| Formula | System | Method | Remark | Adsorption energy penalty vs. the clean surface (positive = weaker binding) [eV] |
|---|---|---|---|---|
| atomic N adsorbed on Ru(0001) precovered with 1.3 PhEt per nm² | 1.59 nm² cell, PhEt: ethylbenzene | RPBE//rev-vdW-DF2 | the same calculation in rev-vdW-DF2 missed its lab check on clean surfaces; the clean surface's cell may differ in width | -0.01 |
| MoCl5 adsorbed on Mo(110) precovered with 23.2 B per nm² | 1.12 nm² cell | rev-vdW-DF2 | this method missed its lab check on clean surfaces; an adsorbed state may be short-lived; it may split as it lands; it binds differently on the clean surface | 5.02 |
| Rh(acac)(cod) adsorbed on Rh(111) precovered with 5.7 NH per nm² | 1.57 nm² cell, acac: acetylacetonate, cod: 1,5-cyclooctadiene | optB88-vdW//rev-vdW-DF2 | the same calculation in rev-vdW-DF2 missed its lab check on clean surfaces; it binds differently on the clean surface | 1.15 |
| IrH(PF3)4* on P-precovered Ir(111), 5.0 P nm⁻² | in-plane cell area 1.61 nm² | r²SCAN+rVV10//rev-vdW-DF2 | the same calculation in rev-vdW-DF2 missed its lab check on clean surfaces; an adsorbed state may be short-lived | 0.18 |